Calculated properties

We ran HSE06 on monoclinic Ru₄BeSn₇ in Cm, monoclinic (near configuration) (remark: doubtful: it includes the strain energy of another functional's geometry) and found that its defect–defect interaction energy (negative if attractive) is -0.375 eV. When a neutral Al vacancy (next to 6 Al, 2 La and 4 Sc) in trigonal LaSc₃Al₈ in P3m1, trigonal (periodic cell with 36 atoms) is calculated with HSE06, the DOS near EF (about ±0.4 eV) is 0.493 states/eV per atom. We ran PBEsol+D3(BJ) on the (010) surface of Mg2Zn3Al2 in C2/m (10.2 Å film) and found that its DOS near EF (about ±0.2 eV) is 0.438 states/eV per atom. We ran r²SCAN+rVV10 on a neutral Al-on-Fe antisite defect in trigonal FeAlF₆ in P-31c, trigonal (periodic cell with 48 atoms) and found that its cell spin magnetic moment is 25 Bohr magnetons and its largest local spin magnetic moment μ_spin is 4.208 Bohr magnetons.